formula & symmetry & case & method & remark & result \\
\hline
baddeleyite-type hafnium oxide & - & W–H complex (W$_{\mathrm{Hf}}$–H$_{\mathrm{i}}$), spin magnetic moments of 2 and 1 μB in charge states -1 and -2, respectively, metastable in charge state -2 & DD-r2SCAN & the host also self-traps holes; such values missed their lab check & classical (Franck-Condon) emission energy for radiative hole capture at charge -2 4.84 eV \\
4H-silicon carbide & - & N–N complex (N$_{\mathrm{C}}$–N$_{\mathrm{i}}$), cubic-like C lattice site (k), N↑ − N↓ = 1 at charge +1 and 0 at charge 0 (moments in μB), local-minimum but not lowest-energy structure at charge 0 & HISS & it has rearranged away from the named sites; such values missed their lab check & E$_{em}$^vert (e⁻ capture, initial q = +1) 0.69 eV; vertical photoionization energy for electron emission from charge state 0 3.23 eV; classical (Franck-Condon) emission energy for radiative hole capture at charge 0 0.45 eV; vertical excitation energy from the VBM to the defect level, initial charge state +1 2.99 eV \\
wurtzite GaN & P63mc & In on Ga's site next to a vacancy of Ga, net spin 3 μB at charge 0 and 2 μB at charge -1 & DFT-HSE06 & the spin is unsure; such energies were too low in their lab check & E$_{em}$^vert (e⁻ capture, initial q = 0) 1.31 eV; vertical photoionization energy for electron emission from charge state -1 2.35 eV; classical (Franck-Condon) emission energy for radiative hole capture at charge -1 0.86 eV; vertical excitation energy from the VBM to the defect level, initial charge state 0 1.90 eV \\